crystal  case  theory  remark  total binding energy of the two coadsorbed reactants relative to the free molecules and surface (negative if bound) [eV]  reaction energy from separated reactants to separated products [eV]  energy of reaction for the most favourable site examined, with reactants and products at infinite separation [eV]  reaction energy from separated reactants to adsorbed products [eV]  energy required to desorb both gaseous products [eV]
α-cristobalite SiO2(101) surface with 4.9 single silanols/nm²  etch step (*O)3Si(OCH3) + HF(g) + H2O(g) → (*O)3SiF + CH3OH(g) + H2O(g) (HF replacing OCH3, with H2O as the proton's relay), 1.63 nm² cell  HSE06-D3(BJ)//r²SCAN+rVV10  not checked against measurements  -1.37  -0.16  -0.25  -1.17  1.01